First-principles data

- Zr-V-Fe compound Zr2V3Fe (No. 166): r²SCAN local magnetic moment on V 0.70 μ_B, local magnetic moment on Fe -1.85 μ_B
- Mn2Nb3VO12 (manganese niobium vanadium oxide) (No. 7): r2SCAN+U local magnetic moment on V 0.17 μ_B
- Y-Zr-Co compound Y2ZrCo (No. 62): r²SCAN local magnetic moment on Zr 0.07 μ_B
- K2CoP4O12 (No. 9): r2SCAN+U local magnetic moment on Co 2.64 μ_B
- GdY3V4O16 (gadolinium yttrium vanadium oxide) (No. 21): r²SCAN local magnetic moment on Gd 6.88 μ_B
- C12H8Br2N4Ni (No. 43): r2SCAN+rVV10 local magnetic moment on Ni 1.54 μ_B, local magnetic moment on Br 0.12 μ_B
- KNa2ThF8 (potassium sodium thorium fluoride) (No. 119): r²SCAN local magnetic moment on F 0.13 μ_B
- Na3YPu2S6 (sodium yttrium plutonium sulfide) (No. 12): r²SCAN local magnetic moment on Pu 4.73 μ_B
- YCoBr (yttrium cobalt bromide) (No. 164): r2SCAN+rVV10 local magnetic moment on Y -0.14 μ_B, local magnetic moment on Co 1.60 μ_B
- Cd2AuPuO6 (cadmium gold plutonium oxide) (No. 12): r²SCAN local magnetic moment on Pu 2.59 μ_B
- NaCrBr4 (sodium chromium bromide) (No. 12): r2SCAN+U+rVV10 local magnetic moment on Cr 2.92 μ_B
- C20H16N14Ni (No. 2): r2SCAN+rVV10 local magnetic moment on Ni 1.63 μ_B
- CuMg2F6 (copper magnesium fluoride) (No. 64): r²SCAN local magnetic moment on Cu 0.77 μ_B
- Ti-Fe compound TiFe3 (No. 123): r²SCAN local magnetic moment on Ti -0.99 μ_B
- WCr5 (Cmmm): r²SCAN local magnetic moment on W -0.75 μ_B
- Li2MnCl6 (lithium manganese chloride) (No. 14): r2SCAN+U local magnetic moment on Mn 3.17 μ_B
- KCeSeS (No. 160): r2SCAN+rVV10 local magnetic moment on Ce 1.00 μ_B
- NaMoSiO5 (No. 15): r2SCAN+U local magnetic moment on Mo 0.56 μ_B
- Sr3Pa2PuAs6 (strontium protactinium plutonium arsenide) (No. 12): r2SCAN+rVV10 local magnetic moment on Pa 0.37 μ_B, local magnetic moment on Pu 4.85 μ_B
- MgFeSnF6 (magnesium iron tin fluoride) (No. 5): r2SCAN+U local magnetic moment on Fe 3.42 μ_B
- SrCuRuO6 (strontium copper ruthenium oxide) (No. 5): r2SCAN+U local magnetic moment on Ru 0.40 μ_B
- Mg3CrI8 (magnesium chromium iodide) (No. 12): r2SCAN+U+rVV10 local magnetic moment on Cr 3.73 μ_B
- Tl6RuF12 (P-1): r²SCAN local magnetic moment on Ru 1.13 μ_B
- Yb4Ru7Sb6 (ytterbium ruthenium antimonide) (No. 229): r²SCAN local magnetic moment on Yb 0.42 μ_B